Simulation summary

[r2SCAN+rVV10] B2O3 [Cm]: magnetic moment = 0.00 μB/atom
[PBE] triclinic LiBe2BO3F2 [P1]: magnetic moment = 0.00 μB/atom
[r2SCAN+rVV10] Cs2LiBi [Cmcm]: magnetic moment = 0.00 μB/atom
[r2SCAN+rVV10] orthorhombic PuSI [Pmmn] (remark: the magnetic order is undecided): magnetic moment = 1.67 μB/atom
[r2SCAN+rVV10] trigonal TiSBr [P3m1] (remark: the magnetic order is undecided): magnetic moment = 0.33 μB/atom
[PBEsol] KLi(N3)2 [I4/mcm]: magnetic moment = 0.00 μB/atom
[r2SCAN] ScCo2Al [Fm-3m] (remark: the magnetic order is undecided): magnetic moment = 0.00 μB/atom
[PBE] hexagonal cesium manganese bromide [P63/mmc]: magnetic moment = 0.00 μB/atom
[r2SCAN+rVV10] UBi2 [P4/nmm]: magnetic moment = 0.00 μB/atom
[r2SCAN] trigonal Ta2BaKS6 [P-3]: magnetic moment = 0.00 μB/atom
[r2SCAN] trigonal Hg2BaAs2 [P-3m1]: magnetic moment = 0.00 μB/atom
[r2SCAN+rVV10] CrP4 [C2/c]: magnetic moment = 0.00 μB/atom
[r2SCAN+rVV10] orthorhombic SnPbO2 [Pmma]: magnetic moment = 0.00 μB/atom
[r2SCAN] cubic SnIr2Li [Fm-3m]: magnetic moment = 0.00 μB/atom
[HSE06] rhombohedral lanthanum oxyfluoride: magnetic moment = 0.00 μB/atom
[r2SCAN] monoclinic Cr5RbTe8 [C2/m]: magnetic moment = 1.07 μB/atom
[r2SCAN] orthorhombic Ir4MoCeSi2 [Immm]: magnetic moment = 0.00 μB/atom
[r2SCAN] orthorhombic Ta4AgLi2NaO12 [Immm]: magnetic moment = 0.00 μB/atom
[r2SCAN] trigonal CdMgCaAs2 [P3m1]: magnetic moment = 0.00 μB/atom
[r2SCAN] Ruddlesden-Popper Ba2SnO4 [I4/mmm]: magnetic moment = 0.00 μB/atom
[r2SCAN] trigonal BiAc3O6 [P3m1]: magnetic moment = 0.00 μB/atom
[r2SCAN+rVV10] tetragonal V2OF5 [P4cc]: magnetic moment = 0.12 μB/atom
[r2SCAN+D4] orthorhombic bismuth chloride [Cmcm]: magnetic moment = 0.00 μB/atom
[PBE] 3R-RhCuO2: magnetic moment = 0.00 μB/atom
[HSE06] Na2PdH2 [I4/mmm]: magnetic moment = 0.00 μB/atom
[r2SCAN] cubic RuAlBa2O6 [Fm-3m]: magnetic moment = 0.00 μB/atom
[PBE] MgTa3Ru2Pt2 [P4/nmm]: magnetic moment = 0.00 μB/atom
[PBE0] hexagonal lithium carbonate [P61]: magnetic moment = 0.00 μB/atom
[r2SCAN] BaIn2Sb2 [P63/mmc]: magnetic moment = 0.00 μB/atom
[r2SCAN+rVV10] monoclinic NaAlC2O6 [C2/c]: magnetic moment = 0.00 μB/atom
[PBE] rhombohedral Cu3Mg2Si [R-3m]: magnetic moment = 0.00 μB/atom
[r2SCAN] tetragonal PdNa3H5 [P4/mbm]: magnetic moment = 0.00 μB/atom